Calculated properties

Formula	System	Functional	Remark	Initial-state O 1s binding-energy shift (relative to its element's mean in the defect-free film) [eV]	Initial-state O 1s binding-energy shift (relative to the same atom without the defect) [eV]
amorphous gallium-zinc oxide (1:1 Ga:Zn)	O atom (bonded to 2 Ga and 1 Zn; 3.51 Å from the defect) at an O vacancy with one H 2.8 Å away (charge -1; as H on metal; the missing O was bonded to 2 Ga and 1 Zn; the metals nearest to the vacant site are Ga at 1.5 Å, Zn at 1.9 Å, Ga at 2.1 Å, Zn at 3.3 Å and Ga at 3.4 Å)	DFT (r2SCAN)	not checked against measurements; a learned potential made the glass; metals trap two of the electrons; without the cell's charged background, about 0.2 eV higher per unit of positive charge; with the core hole its sign may differ	-0.69	-0.42
amorphous Ga2O3	O atom (bonded to 3 Ga; 2.85 Å from the defect) at an O vacancy (charge 0; the missing O was bonded to 3 Ga; nearest metals Ga at 1.6 Å, Ga at 1.8 Å, Ga at 2.1 Å, Ga at 3.1 Å and Ga at 3.3 Å)	DFT (r2SCAN)	not checked against measurements; a learned potential made the glass; with the core hole its sign may differ	0.48	0.02
amorphous indium-zinc oxide (5:1 In:Zn)	O atom (bonded to 3 In and 1 Zn; 3.91 Å from the defect) at an O vacancy (charge +2; the missing O was bonded to 4 In; nearest metals In at 2.3 Å, In at 2.7 Å, In at 2.7 Å, In at 2.9 Å and In at 3.5 Å)	DFT (r2SCAN)	not checked against measurements; a learned potential made the glass; includes a lasting rearrangement of the glass; without the cell's charged background, about 0.2 eV higher per unit of positive charge; with the core hole its sign may differ	-0.22	-0.26
amorphous In-Zn oxide (In:Zn = 2:1)	O atom (bonded to 3 In and 1 Zn; 3.15 Å from the defect) at an O vacancy (charge 0; the missing O was bonded to 3 In and 1 Zn; nearest metals In at 1.6 Å, In at 2.1 Å, In at 2.4 Å, Zn at 2.7 Å and In at 3.7 Å)	DFT (r2SCAN)	not checked against measurements; a learned potential made the glass; it may ionize in a larger cell; with the core hole its sign may differ	-0.05	0.14
amorphous In-Ga-Zn oxide (In:Ga:Zn = 2:1:3)	O atom (bonded to 3 In and 1 Zn; 2.77 Å from the defect) at an O vacancy (charge 0; the missing O was bonded to 2 In and 2 Zn; nearest metals Zn at 1.4 Å, In at 1.8 Å, Zn at 1.9 Å, In at 2.5 Å and In at 3.5 Å)	DFT (r2SCAN)	not checked against measurements; a learned potential made the glass; with the core hole its sign may differ	-0.31	-0.12
amorphous indium-gallium oxide (1:2 In:Ga)	O atom (neighbours Ga at 1.90 Å (which has 4 O), Ga at 2.02 Å (5 O), In at 2.04 Å (4 O); 3.97 Å from the defect) at an O vacancy (charge +2; the missing O was bonded to 3 Ga; nearest metals Ga at 2.1 Å, Ga at 2.4 Å, Ga at 2.5 Å, In at 3.2 Å and Ga at 3.3 Å)	DFT (r2SCAN)	not checked against measurements; a learned potential made the glass; without the cell's charged background, about 0.2 eV higher per unit of positive charge; with the core hole its sign may differ	0.29	0.96
amorphous gallium-zinc oxide (2:1 Ga:Zn)	O atom (bonded to 2 Ga and 1 Zn; 1.65 Å from the defect) at interstitial H (charge -1; as a hydroxyl; nearest metals Ga at 2.5 Å, Zn at 2.5 Å, Ga at 2.5 Å, Ga at 2.7 Å and Ga at 2.8 Å)	DFT (r2SCAN)	not checked against measurements; a learned potential made the glass; metals trap two of the electrons; without the cell's charged background, about 0.2 eV higher per unit of positive charge; with the core hole its sign may differ	-0.07	0.11
amorphous In-Ga-Zn oxide (In:Ga:Zn = 4:1:1)	O atom (bonded to 3 In and 1 Zn; to 4 In and 1 Zn without the defect; 2.87 Å from the defect) at an O vacancy holding one H (charge -1; as H on metal; the missing O was bonded to 4 In; nearest metals In at 1.6 Å, In at 2.0 Å, In at 2.3 Å, In at 2.7 Å and In at 3.8 Å)	DFT (r2SCAN)	not checked against measurements; a learned potential made the glass; it may ionize in a larger cell; metals trap two of the electrons, and in HSE06 such forms are almost never as stable as charge +1; without the cell's charged background, about 0.2 eV higher per unit of positive charge; with the core hole its sign may differ	0.14	-0.11
a-InGaZnO (In:Ga:Zn = 3:2:1)	O atom (bonded to 3 In and 1 Ga; 3.98 Å from the defect) at an O vacancy with one H 6.8 Å away (charge +1; as H on metal; the missing O was bonded to 2 In, 1 Ga and 1 Zn; the metals nearest to the vacant site are Zn at 1.9 Å, In at 1.9 Å, Ga at 2.3 Å, In at 2.5 Å and In at 3.4 Å)	DFT (r2SCAN)	not checked against measurements; a learned potential made the glass; includes a lasting rearrangement of the glass; without the cell's charged background, about 0.2 eV higher per unit of positive charge; with the core hole its sign may differ	-0.06	-0.17
a-InGaZnO (In:Ga:Zn = 3:1:1)	O atom (bonded to 3 In and 1 Ga; 3.80 Å from the defect) at interstitial H (charge +1; as a hydroxyl; nearest metals In at 2.4 Å, Zn at 2.6 Å, In at 2.6 Å, In at 2.9 Å and Ga at 3.0 Å)	DFT (r2SCAN)	not checked against measurements; a learned potential made the glass; without the cell's charged background, about 0.2 eV higher per unit of positive charge; with the core hole its sign may differ	0.64	0.01
a-InGaZnO (In:Ga:Zn = 1:3:6)	O atom (bonded to 1 Ga and 2 Zn; 3.44 Å from the defect) at interstitial H (charge -1; as H on metal; nearest metals Zn at 1.7 Å, Ga at 1.7 Å, Zn at 2.5 Å, Zn at 2.9 Å and Zn at 3.1 Å)	DFT (r2SCAN)	not checked against measurements; a learned potential made the glass; usually not the lowest form at this charge; without the cell's charged background, about 0.2 eV higher per unit of positive charge; with the core hole its sign may differ	-0.99	-0.38
a-InGaZnO (In:Ga:Zn = 1:2:1)	O atom (bonded to 2 Ga and 1 Zn; 3.21 Å from the defect) at an O vacancy holding two H (charge +2; as one H on metal and a hydroxyl; the missing O was bonded to 2 Ga and 1 Zn; nearest metals Ga at 1.6 Å, Zn at 2.7 Å, Ga at 2.8 Å, Ga at 2.8 Å and Ga at 3.1 Å)	DFT (r2SCAN)	not checked against measurements; a learned potential made the glass; without the cell's charged background, about 0.2 eV higher per unit of positive charge; with the core hole its sign may differ	0.31	0.05
amorphous indium-zinc oxide (1:2 In:Zn)	O atom (bonded to 2 In and 2 Zn; 2.95 Å from the defect) at an O vacancy (charge +2; the missing O was bonded to 2 In and 2 Zn; nearest metals Zn at 2.2 Å, In at 2.5 Å, Zn at 2.6 Å, In at 2.6 Å and Zn at 3.3 Å)	DFT (r2SCAN)	not checked against measurements; a learned potential made the glass; without the cell's charged background, about 0.2 eV higher per unit of positive charge; with the core hole its sign may differ	0.15	0.25
amorphous indium-zinc oxide (1:1 In:Zn)	O atom (bonded to 3 In and 1 Zn; 2.81 Å from the defect) at an O vacancy holding one H (charge +1; as H on metal; the missing O was bonded to 1 In and 3 Zn; nearest metals In at 1.8 Å, Zn at 2.1 Å, Zn at 2.3 Å, Zn at 3.1 Å and Zn at 3.3 Å)	DFT (r2SCAN)	not checked against measurements; a learned potential made the glass; includes a lasting rearrangement of the glass; without the cell's charged background, about 0.2 eV higher per unit of positive charge; with the core hole its sign may differ	0.48	0.03
amorphous In-Ga oxide (In:Ga = 1:5)	O atom (bonded to 3 Ga; 3.27 Å from the defect) at interstitial H (charge +1; as a hydroxyl; nearest metals Ga at 2.4 Å, Ga at 2.5 Å, In at 2.5 Å, Ga at 2.7 Å and Ga at 3.3 Å)	DFT (r2SCAN)	not checked against measurements; a learned potential made the glass; without the cell's charged background, about 0.2 eV higher per unit of positive charge; with the core hole its sign may differ	-0.09	0.06
a-InGaZnO (In:Ga:Zn = 2:1:1)	O atom (bonded to 4 In; to 3 In without the defect; 3.00 Å from the defect) at an O vacancy holding one H (charge +1; as H on metal; the missing O was bonded to 3 In; nearest metals In at 1.9 Å, In at 2.1 Å, In at 2.3 Å, In at 3.1 Å and Ga at 3.3 Å)	DFT (r2SCAN)	not checked against measurements; a learned potential made the glass; without the cell's charged background, about 0.2 eV higher per unit of positive charge; with the core hole its sign may differ	0.45	0.37
a-InGaZnO (In:Ga:Zn = 1:4:1)	O atom (bonded to 3 Ga; 3.17 Å from the defect) at interstitial H (charge -1; as a hydroxyl; nearest metals Ga at 2.4 Å, Zn at 2.4 Å, Ga at 2.5 Å, Ga at 2.5 Å and In at 2.8 Å)	DFT (r2SCAN)	not checked against measurements; a learned potential made the glass; metals trap two of the electrons, and in HSE06 such forms are almost never as stable as charge +1; without the cell's charged background, about 0.2 eV higher per unit of positive charge; with the core hole its sign may differ	0.15	-0.03
amorphous gallium-zinc oxide (1:5 Ga:Zn)	O atom (bonded to 2 Ga and 1 Zn; 3.42 Å from the defect) at interstitial H (charge -1; as a hydroxyl; nearest metals Zn at 2.3 Å, Zn at 2.4 Å, Zn at 2.5 Å, Ga at 2.5 Å and Zn at 2.7 Å)	DFT (r2SCAN)	not checked against measurements; a learned potential made the glass; metals trap two of the electrons, and in HSE06 such forms are almost never as stable as charge +1; includes a lasting rearrangement of the glass; without the cell's charged background, about 0.2 eV higher per unit of positive charge; with the core hole its sign may differ	0.16	0.03
a-InGaZnO (In:Ga:Zn = 10:1:1)	O atom (bonded to 4 In; 2.99 Å from the defect) at an O vacancy (charge +2; the missing O was bonded to 3 In and 1 Ga; nearest metals Ga at 2.0 Å, In at 2.3 Å, In at 2.4 Å, In at 2.9 Å and In at 3.5 Å)	DFT (r2SCAN)	not checked against measurements; a learned potential made the glass; includes a lasting rearrangement of the glass; without the cell's charged background, about 0.2 eV higher per unit of positive charge; with the core hole its sign may differ	0.07	-0.17
amorphous Ga-Zn oxide (Ga:Zn = 1:2)	O atom (bonded to 1 Ga and 2 Zn; to 1 Ga and 3 Zn without the defect; 3.84 Å from the defect) at interstitial H (charge +1; as a hydroxyl; nearest metals Ga at 2.4 Å, Zn at 2.5 Å, Zn at 2.5 Å, Zn at 2.7 Å and Zn at 2.7 Å)	DFT (r2SCAN)	not checked against measurements; a learned potential made the glass; includes a lasting rearrangement of the glass; without the cell's charged background, about 0.2 eV higher per unit of positive charge; with the core hole its sign may differ	-0.29	-0.43
amorphous indium-gallium oxide (3:1 In:Ga)	O atom (bonded to 4 In; 2.77 Å from the defect) (the higher in shift of 2 such) at an O vacancy holding two H (charge +2; as one H on metal and a hydroxyl; the missing O was bonded to 3 In and 1 Ga; nearest metals In at 2.1 Å, Ga at 2.2 Å, In at 2.2 Å, In at 2.5 Å and In at 3.4 Å)	DFT (r2SCAN)	not checked against measurements; a learned potential made the glass; without the cell's charged background, about 0.2 eV higher per unit of positive charge; with the core hole its sign may differ	0.35	0.08
amorphous In-Ga-Zn oxide (In:Ga:Zn = 5:1:3)	O atom (bonded to 1 Ga and 2 Zn; 2.87 Å from the defect) at an O vacancy holding two H (charge 0; as two H on metals; the missing O was bonded to 2 In, 1 Ga and 1 Zn; nearest metals Zn at 2.1 Å, Ga at 2.1 Å, In at 2.2 Å, In at 2.3 Å and In at 3.4 Å)	DFT (r2SCAN)	not checked against measurements; a learned potential made the glass; with the core hole its sign may differ	-0.36	0.10
a-InGaZnO (In:Ga:Zn = 2:3:1)	O atom (bonded to 2 In and 1 Ga; 2.93 Å from the defect) at an O vacancy (charge +2; the missing O was bonded to 1 In and 2 Ga; nearest metals Ga at 1.9 Å, Ga at 2.3 Å, In at 2.5 Å, In at 3.0 Å and Ga at 3.2 Å)	DFT (r2SCAN)	not checked against measurements; a learned potential made the glass; without the cell's charged background, about 0.2 eV higher per unit of positive charge; with the core hole its sign may differ	0.05	0.18
amorphous Ga-Zn oxide (Ga:Zn = 5:1)	O atom (bonded to 3 Ga; 3.73 Å from the defect) at interstitial H (charge -1; as H on metal; nearest metals Ga at 1.6 Å, Ga at 2.3 Å, Ga at 2.6 Å, Ga at 3.0 Å and Ga at 3.2 Å)	DFT (r2SCAN)	not checked against measurements; a learned potential made the glass; usually not the lowest form at this charge; without the cell's charged background, about 0.2 eV higher per unit of positive charge; with the core hole its sign may differ	0.91	0.14